Simulation summary

Zr8FeNi3 [P422, tetragonal] was studied in GGA-PBEsol, where its volume per atom equals 18 A^3/atom.
Within PET-OMAD-S (machine-learned potential), Sr2HfS4 [Pbam] (+0.5% uniaxial strain along [010]) is found to have a volume per atom of 24 A^3/atom.
Within GFN1-xTB (tight binding), Ga3BP4 [P-4m2, tetragonal] (+0.75% biaxial strain in the (001) plane) is found to have a volume per atom of 20 A^3/atom.
LaPd4Zn [Cmmm, orthorhombic] (-3% biaxial strain in the (100) plane) was studied in GGA-PBEsol, where its volume per atom equals 17 A^3/atom.
Within GGA-PBEsol, thallium(I) iodate [R3m, rhombohedral] is found to have a volume per atom of 18 A^3/atom.
Within r²SCAN, Ag3Al5 [Fmm2] is found to have a volume per atom of 16 A^3/atom.
Cs2SI4 [I4/mmm, tetragonal] was studied in SCAN+rVV10, where its volume per atom equals 50 A^3/atom.
Within r²SCAN+rVV10, GaAl2BP4 [Pmm2, orthorhombic] is found to have a volume per atom of 18 A^3/atom.
Within GGA-PBEsol, Mg4Te3Se [P-43m, cubic] is found to have a volume per atom of 31 A^3/atom.
Within r²SCAN+rVV10, In2Ga2P3Sb [Cmm2, orthorhombic] is found to have a volume per atom of 25 A^3/atom.
niobium phosphide [R3m, rhombohedral] was studied in AM05, where its volume per atom equals 16 A^3/atom.
germanium diselenide [I4_1/amd, tetragonal] was studied in GGA-PBEsol, where its volume per atom equals 21 A^3/atom.